First-principles data

We ran PBE0-D3(BJ)//ωB97X-D3(BJ) on dissociative ionization of gaseous InF3(CO) to InF3⁺ + CO + 2e⁻ by electron impact (remark: not checked against measurements) and found that its thermochemical threshold at 0 K is 13.25 eV. When the gas-phase dissociative ionization e⁻ + RuMeCl2 → RuMeCl + Cl⁺ + 2 e⁻ is calculated with CCSD(T)//ωB97X-D3(BJ) (remark: not checked against measurements; a ground state's spin is unsure), the thermochemical threshold at 0 K is 16.52 eV. We ran HSE06 on r2SCAN+rVV10 geometries on a free-standing (101) slab of monoclinic (P21/c) ZrO2 with 8 cation layers (pristine surface) (remark: not checked against measurements; the k-mesh can miss a band edge) and found that its VBM depth below the mean vacuum level of the two faces is 6.97 eV, its mean electron affinity of the two faces is 1.50 eV and its calculated VBM–CBM gap (counting any surface states) is 5.5 eV. We ran B2GP-PLYP-D3(BJ)//ωB97X-D3(BJ) on the gas-phase dissociative electron attachment e⁻ + GeCl2(PH3) → GeCl2⁻ + PH3 (remark: not checked against measurements) and found that its thermochemical threshold at 0 K is -0.98 eV. When the H interstitial next to substitutional P on the Si site (H_i–P_Si) in hafnon (HfSiO4) (ground-state configuration in each charge state) is calculated with HSE06 (remark: not checked against measurements), the V_rel (q = 0) is 0.0 Å^3, the rate of change of formation energy with (001) in-plane biaxial tensile strain at charge 0 is 14 meV/%, the strain sensitivity of the defect formation energy under [100] uniaxial tensile stress, signed minimum over orientations (q = 0) is -4 meV/% and the strain derivative of the defect formation energy for uniaxial stress along [100] (tensile strain positive), charge state 0, maximum over defect orientations is 17 meV/%. We ran rev-vdW-DF2//r2SCAN+rVV10 on the reaction C2H3O2* + H2 → AcOH + H* at a full inhibitor layer of acetic acid (bound by AcOH + NH2* → C2H3O2* + NH3; 4.3 per nm²) on a-Si3N4 surface bearing 4.3 NH2 groups and 4.3 NH groups per nm² (1.16 nm² periodic slab model) (remark: r2SCAN+rVV10 missed its lab check on layers' densities and losses; its edge-sharing tetrahedra may be unusually reactive; one patch of a glass that a learned potential made; the slab has a lower form) and found that its reaction barrier from the adsorbed state is 1.95 eV, its ΔETS (vs. separated reactants) is 1.85 eV, its ΔE, separated reactants → adsorbed products is 0.30 eV, its reaction energy from the separated reactants to the separated products is 0.97 eV and its byproduct desorption energy, E_des is 0.67 eV. We ran r2SCAN+rVV10//rev-vdW-DF2 on AlF* on Ir(111) (remark: the same calculation in rev-vdW-DF2 missed its lab check) and found that its binding energy to the surface (negative if bound) is -4.01 eV and its reaction energy of formation from solid aluminum, gaseous HF and gaseous H2 is -3.56 eV. When an O atom (bonded to 1 In, 1 Ga and 1 Zn; 3.42 Å from the defect) at interstitial H (charge -1; as H on metal; nearest metals Ga at 1.6 Å, In at 2.6 Å, Zn at 2.7 Å, In at 3.4 Å and Ga at 3.6 Å) in amorphous InGaZnO4 with a low mass density of 4.75 g cm⁻³ is calculated with LAK on r2SCAN geometries (remark: such values missed their lab check; a learned potential made the glass; usually not the lowest form at this charge), the C_Q(¹⁷O) is 4.13 MHz. We ran scalar-relativistic PBE0 on the Ar–Pt pair (neutral atoms, isolated) (lowest potential curve found, separated-atom asymptote set to zero) (remark: not checked against measurements; lacks spin-orbit coupling, which matters here) and found that its V(r = 1 Å) is 141.7 eV, its V(r = 1.1 Å) is 89.48 eV, its V(r = 1.2 Å) is 57.11 eV, its V(r = 1.3 Å) is 36.41 eV, its V(r = 1.4 Å) is 22.96 eV and its V(r = 1.5 Å) is 14.21 eV. We ran HSE06-D3(BJ)//r2SCAN+rVV10 with a ωB97M-V cluster correction on the etch step (*Si)2(*SiH)SiH + HCl(g) → (*Si)2SiHCl + *SiH2 (HCl breaking the Si-Si dimer bond; biaxially strained by -2%) on Si(100)-(2×1), with one H on each dimer atom (1.14 nm² cell) (remark: not checked against measurements) and found that its E_ads = E(surface + reactant) − E(surface) − E(reactant) is -0.15 eV and its reaction energy from separated reactants to product is -0.97 eV. We ran LAK + Boltzmann transport with a constant mean free path on RuHfSi in P-62m, #189 (r2SCAN-relaxed structure) (remark: the same calculation in r2SCAN missed its lab check; so anisotropic that a polycrystal's value can lie far from the mean) and found that its ordinary Hall coefficient for B ∥ a and ωcτ ≪ 1 at 295 K (RH < 0 for electrons) is -3.40 ×10⁻¹⁰ m³/C, its low-field ordinary Hall coefficient RH at 295 K for B ∥ c is -8.50 ×10⁻¹⁰ m³/C and its 295 K ordinary Hall coeff. (low field, avg. over directions, − for electrons, + for holes) is -5.10 ×10⁻¹⁰ m³/C. When AgCu4Zr in F-43m, #216 (r2SCAN-relaxed structure) is calculated with LAK, the average carrier speed at the Fermi level is 4.05 ×10⁵ m/s. We ran TASK on interstitial oxygen near the interface between amorphous HfO2 and the underlying amorphous In3GaZn2O8 (1.8 Å into the amorphous In3GaZn2O8 from interface 1, bonded to 1 Hf + 1 O at charge +2, bonded to 1 Hf + 2 Zn at charge -2) (remark: one site in one model; a metastable level in HSE06; the glass itself may hold the carrier; its depth differs with its charge; the same calculation in HSE06 missed its lab check) and found that its defect level (0/-1) above EV of a-In3GaZn2O8 is 0.55 eV and its defect level (-1/-2) above EV of a-In3GaZn2O8 is 0.30 eV. We ran r2SCAN + a Boltzmann size-effect model on CuPt7 in Fm-3m, #225 ((110) single crystal, in-plane transport perpendicular to [1-10], fully diffuse surface scattering (p = 0)) (remark: not checked against measurements; its bulk resistivity comes from a calculation that missed its lab check) and found that its electrical resistivity as a 5 nm thin film at 295 K is 17.6 μΩ-cm, its electrical resistivity as a 10 nm thin film at 295 K is 13.6 μΩ-cm and its electrical resistivity as a 20 nm thin film at 295 K is 11.6 μΩ-cm. We ran PBE0-D3(BJ)//ωB97X-D3(BJ) on the gas-phase formation of GeCl3I and SiH2ClI from GeCl4 and SiH2I2 via ligand exchange (remark: not checked against measurements) and found that its H(TS) − H(separated reactants) at 298 K on the singlet (S = 0) surface is 129.5 kJ mol⁻¹. When SiF4 adsorbed on bare α-Al2O3(0001) (coverage 0.73 per nm², intact) is calculated with r2SCAN+rVV10 (remark: partly dissociated, with a bond stretched by over 18%; a bond of the surface opens), the shortest adsorbate–surface F–Al distance is 1.76 angstrom, the shortest adsorbate–surface Si–O distance is 1.66 angstrom and the largest Si-F bond length change, adsorbed minus free molecule is 0.330 angstrom.